Calculated properties

When trigonal Co<sub>4</sub>CuNi (space group P3m1, #156) is calculated with GGA-PBEsol, the v<sub>t</sub> (polycrystal) is 3.221 km s⁻¹ and the Debye temperature from elastic constants is 489.1 K.
We ran GGA-PBEsol on Cs2YbBrCl3 (space group Immm) and found that its v<sub>t</sub> (polycrystal) is 1.464 km s⁻¹ and its Debye temperature from elastic constants is 148.2 K.
We ran HSE06 on monoclinic C<sub>3</sub>Lu<sub>3</sub>Sc (space group Cc, #9) and found that its v<sub>t</sub> (polycrystal) is 2.360 km s⁻¹ and its Debye temperature from elastic constants is 315.4 K.
When orthorhombic AlCu<sub>2</sub>Ga<sub>5</sub>La<sub>2</sub> (space group Amm2, #38) is calculated with MACE-MPA-0 (machine-learned potential), the v<sub>t</sub> (polycrystal) is 2.528 km s⁻¹ and the Debye temperature from elastic constants is 309.7 K.
When orthorhombic Al<sub>4</sub>Cu<sub>4</sub>InSc<sub>4</sub>Sn<sub>3</sub> (space group Immm, #71) is calculated with MACE-MPA-0 (machine-learned potential), the v<sub>t</sub> (polycrystal) is 2.882 km s⁻¹ and the Debye temperature from elastic constants is 363.7 K.
We ran GGA-PBEsol on Zr4CuAu3AlGa3 (space group R3m) and found that its v<sub>t</sub> (polycrystal) is 2.480 km s⁻¹ and its Debye temperature from elastic constants is 306.9 K.
When Rb3K3Cd6As4P2 (space group C2/m) is calculated with PET-OMat-S (machine-learned potential), the v<sub>t</sub> (polycrystal) is 2.008 km s⁻¹ and the Debye temperature from elastic constants is 209.1 K.
We ran MACE-MPA-0 (machine-learned potential) on orthorhombic AlCo<sub>2</sub>Cu<sub>3</sub>Ni<sub>6</sub> (space group Immm, #71) and found that its v<sub>t</sub> (polycrystal) is 3.013 km s⁻¹ and its Debye temperature from elastic constants is 446.5 K.